Computed values

Q: What does transition-state theory on rev-vdW-DF2//r²SCAN+rVV10 give for the reaction Hf(NEtMe)4 → C12H31HfN4* + H* (by C-H scission; Hf(NEtMe)4 = tetrakis(ethylmethylamido)hafnium) at a full inhibitor layer of pyridine (bound by pyridine → pyridine*; 2.5 per nm²) on bare Ru(0001) (1.57 nm² cell, gas at 10 Pa) (remark: not checked against measurements; assumes that the H is carried off; the inhibitors move aside, over an unknown barrier; with estimated vibrations)?
A: The log10 of the net rate per site in s⁻¹ at 150 °C, for this reaction in the absence of competing ones is -8.8, the log10 of the net rate per site in s⁻¹ at 250 °C, for this reaction in the absence of competing ones is -8.4 and the log10 of the net rate per site in s⁻¹ at 350 °C, for this reaction in the absence of competing ones is -8.1.

Q: What does DD-RSH-CAM give for the point defect As_O in tetragonal PTO (substitutional site 1b, coordination number 1 with Ti ligands, mean bond length at the site 1.76 Å) (remark: an unsure finite-size correction; this method missed its lab check)?
A: The (3+/5+) CTL above the VBM is 1.54 eV and the (3+/5+) CTL below the CBM is 2.34 eV.